Simulation summary

At the DD-PBE0 on HSE06 geometries level, Ge on Ga's site next to Mn on Ga's site in wurtzite GaN (P63mc) (charge 0, spin 5/2, about C1 symmetry, nucleus: Ga with 4 N at 1.91 to 1.96 Å, 3.18 Å from the atom with the most spin, the higher in isotropic coupling's size of 2 such) (remark: the isotropic part lacks core polarization) shows a ⁶⁹Ga isotropic hyperfine coupling of 9.47 MHz and a ⁶⁹Ga anisotropic hyperfine parameter b (A∥ = a + 2b) of 0.65 MHz.
At the r2SCAN on HSE06 geometries level, a Li-on-Ga substitution paired with a Hf-on-Ga substitution in beta-Ga2O3 (C2/m) (charge +1, spin 1, on the Ga site with 4 O at a mean 1.84 Å and the Ga site with 6 O at a mean 2.00 Å, about C1 symmetry, nucleus: Ga with 4 O at 1.82 to 1.89 Å, 3.55 Å from the atom with the most spin) (remark: the isotropic part lacks core polarization; in a test radical the isotropic part was over 25% off the all-electron value) shows a ⁶⁹Ga isotropic hyperfine coupling of -41.2 MHz and a ⁶⁹Ga anisotropic hyperfine parameter b (A∥ = a + 2b) of 0.72 MHz.
According to PBEsol on HSE06 geometries, W on Ga's site in zinc-blende GaP (F-43m) (charge +1, spin 1, about Td symmetry, nucleus: Ga with 4 P at 2.36 to 2.37 Å, 7.71 Å from the atom with the most spin, mean of 12 alike) (remark: the isotropic part lacks core polarization) has a ⁶⁹Ga isotropic hyperfine coupling of 2.99 MHz and a ⁶⁹Ga anisotropic hyperfine parameter b (A∥ = a + 2b) of 0.29 MHz.